DFT results

Within rev-vdW-DF2, In in place of one Mo atom 1.2 Å below the Si-terminated hexagonal MoSi2(10-11) surface (In relaxes off the site) is found to have a h_In above the clean-surface top atomic plane of 0.06 Å, an In displacement from the ideal lattice site of 1.38 Å, a nearest In–Si separation of 2.73 Å, a nearest In–Mo separation of 3.13 Å, an In Bader charge of 0.36 e and a max. host atom displacement of 0.44 Å.